DFT results

Formula; System; Functional; Remark; Result
OH-terminated 4H-SiC(0001), one OH per outermost Si atom; ordered monolayer of the aminosilane C16H21NSi (O-H* + R-SiMe2(NMe2) → O-SiMe2R* + HNMe2, R = biphenyl-4-yl); BEEF-vdW on rev-vdW-DF2 geometries; "this kind of calculation missed its lab check; on the hexagonally stacked one of this polytype's two terraces; at one density or more, the reference surface relaxed to a lower form"; grafting density giving the lowest per-molecule energy (of 2.04, 2.44 and 3.05) 2.04 molecules/nm²
bare tetragonal SrTiO3(001), TiO2-ended; ordered monolayer of the phosphonic acid C6H7O3P (R-PO(OH)2 → RPO3H* + H*, R = phenyl, H* on a surface anion); rev-vdW-DF2; "this kind of calculation missed its lab check; at one density or more, not every molecule is bonded to the surface; at one density or more, protons moved, so the layer isn't quite the equation's product"; grafting density giving the lowest per-molecule energy (of 2.2, 3.3 and 4.95) 3.30 molecules/nm²
unmodified MgO (100) surface; ordered monolayer of the phosphonic acid C8H19O3P (R-PO(OH)2 → RPO3H* + H*, R = octyl, H* on a surface anion); rev-vdW-DF2; "this kind of calculation missed its lab check; at one density or more, protons moved, so the layer isn't quite the equation's product; at one density or more, the molecules pull a cation off the surface, and may etch it"; grafting density giving the lowest per-molecule energy (of 3.25, 3.79 and 4.55) 4.55 molecules/nm²
bare (0001)-oriented ruthenium surface; ordered monolayer of the amine C10H6F17N (R-NH2 → RNH2*, R = 1H,1H,2H,2H-perfluorodecyl); rev-vdW-DF2; this kind of calculation missed its lab check; grafting density giving the lowest per-molecule energy (of 2.27, 2.65 and 3.17) 2.65 molecules/nm²
bare rutile TiO2(110); ordered monolayer of the thiol C12H10S (R-SH → RS* + H*, R = biphenyl-4-yl, H* on a surface anion); rev-vdW-DF2; "this kind of calculation missed its lab check; sensitive to the slab's thickness; at one density or more, not every molecule is bonded to the surface; at one density or more, protons moved, so the layer isn't quite the equation's product"; grafting density giving the lowest per-molecule energy (of 2.61, 3.49 and 5.23) 2.61 molecules/nm²
α-quartz SiO2(0001) with 9.7 geminal silanols per nm²; ordered monolayer of the silanetriol C7H10O3Si (O-H* + R-Si(OH)3 → O-Si(OH)2R* + H2O, R = benzyl); r2SCAN+rVV10 on rev-vdW-DF2 geometries; "this kind of calculation missed its lab check; the silanes aren't cross-linked; at one density or more, includes a rearrangement of the surface"; most favorable packing density by energy per molecule (3.25 or 4.87) 4.87 molecules/nm²
clean (001) surface of tetragonal, β-Mo2N-structured W2N; ordered monolayer of the thiol C12H26S (R-SH → RS* + ½ H2, R = dodecyl); r2SCAN+rVV10 on rev-vdW-DF2 geometries; this kind of calculation missed its lab check; most favorable packing density by energy per molecule (3.64 or 5.46) 3.64 molecules/nm²
bare (110)-oriented molybdenum surface; ordered monolayer of the carboxylic acid C12H25NO2 (R-COOH → RCOO* + ½ H2, R = 11-aminoundecyl); rev-vdW-DF2; "this kind of calculation missed its lab check; at one density or more, a carboxylate has bent over, and binds through its carbon too"; grafting density giving the lowest per-molecule energy (of 3.58, 4.09 and 4.77) 3.58 molecules/nm²
bare Pt(111); ordered monolayer of the phosphonic acid C10H6F17O3P (R-PO(OH)2 → RPO3* + H2, R = 1H,1H,2H,2H-perfluorodecyl); r2SCAN+rVV10 on rev-vdW-DF2 geometries; this kind of calculation missed its lab check; grafting density giving the lowest per-molecule energy (of 2.5, 3 and 3.75) 3.75 molecules/nm²
bare Au(111); ordered monolayer of the carboxylic acid C13H23F3O2 (R-COOH → RCOO* + ½ H2, R = 12,12,12-trifluorododecyl); rev-vdW-DF2; "this kind of calculation missed its lab check; without the herringbone reconstruction"; grafting density giving the lowest per-molecule energy (of 3.43, 3.92 and 4.58) 4.58 molecules/nm²
bare (111)-oriented palladium surface; ordered monolayer of the amine C10H6F17N (R-NH2 → RNH2*, R = 1H,1H,2H,2H-perfluorodecyl); optB88-vdW on rev-vdW-DF2 geometries; "this kind of calculation missed its lab check; r2SCAN+rVV10's magnetism here may be an artefact"; grafting density giving the lowest per-molecule energy (of 2.54, 3.05 and 3.81) 2.54 molecules/nm²
bare NiAl(110); ordered monolayer of the sulfonic acid C4H10O3S (R-SO3H → RSO3* + ½ H2, R = butyl); optB88-vdW on rev-vdW-DF2 geometries; this kind of calculation missed its lab check; most favorable packing density by energy per molecule (3.46 or 4.33) 3.46 molecules/nm²
bare hexagonal La2O3(0001); ordered monolayer of the phosphonic acid C10H6F17O3P (R-PO(OH)2 → RPO3H* + H*, R = 1H,1H,2H,2H-perfluorodecyl, H* on a surface anion); BEEF-vdW on rev-vdW-DF2 geometries; "this kind of calculation missed its lab check; at one density or more, protons moved, so the layer isn't quite the equation's product; at one density or more, includes a rearrangement of the surface"; grafting density giving the lowest per-molecule energy (of 2.49, 2.99 and 3.74) 2.49 molecules/nm²
bare Co(0001); ordered monolayer of the carboxylic acid C7H5F9O2 (R-COOH → RCOO* + ½ H2, R = 1H,1H,2H,2H-perfluorohexyl); r2SCAN+rVV10 on rev-vdW-DF2 geometries; this kind of calculation missed its lab check; grafting density giving the lowest per-molecule energy (of 2.72, 3.17 and 3.81) 3.81 molecules/nm²
bare (111)-oriented iridium surface; ordered monolayer of the carboxylic acid C12H24O3 (R-COOH → RCOO* + ½ H2, R = 11-hydroxyundecyl); r2SCAN+rVV10 on rev-vdW-DF2 geometries; this kind of calculation missed its lab check; grafting density giving the lowest per-molecule energy (of 3.93, 4.49 and 5.24) 4.49 molecules/nm²